Calculations on the aqueous equilibrium [Zr(OH)4(H2O)2] + C3H4O4 ⇌ [Zr(C3H2O4)(OH)2(H2O)3] + H2O (ligand, in any protonation state: malonate) with DLPNO-CCSD(T)/CBS//B3LYP-D4 plus ωB97M-V/SMD solvation with no outer waters (remark: not checked against measurements, and ωB97M-V/SMD's mean absolute error on binding constants is 8.1 log units) yield a log K at 25 °C of 9.1. Calculations on the gas-phase abstraction Rh(acac)(cod) + OH → Rh(CH3C(O)CHC(CH2)O)(cod) + H2O (acac: acetylacetonate, cod: 1,5-cyclooctadiene) with transition-state theory with Eckart tunneling on r2SCAN-D4//ωB97X-D3(BJ) (remark: not checked against measurements; part of the path wasn't followed, so the barrier may be higher; overstated, as the saddle lies below the reactants) yield a log₁₀ of the rate coefficient in cm³ molecule⁻¹ s⁻¹ at 100 °C in the high-pressure limit of -9.7, a log₁₀ of the rate coefficient in cm³ molecule⁻¹ s⁻¹ at 200 °C in the high-pressure limit of -10.5, a log₁₀ of the rate coefficient in cm³ molecule⁻¹ s⁻¹ at 300 °C in the high-pressure limit of -11.1 and a log₁₀ of the rate coefficient in cm³ molecule⁻¹ s⁻¹ at 400 °C in the high-pressure limit of -11.4.